First-principles data

amorphous form of InGaZnO4, O atom (bonded to 3 In and 1 Zn; 3.19 Å from the defect) at an O vacancy holding one H (charge +1; as H on metal; the missing O was bonded to 2 Ga and 1 Zn; nearest metals Ga at 1.8 Å, Zn at 1.8 Å, Ga at 2.9 Å, Zn at 3.8 Å and Ga at 3.9 Å)
functional: HSE06 on r²SCAN geometries
remark: such values missed their lab check; a learned potential made the glass
¹⁷O quadrupolar coupling constant C_Q: 1.63 MHz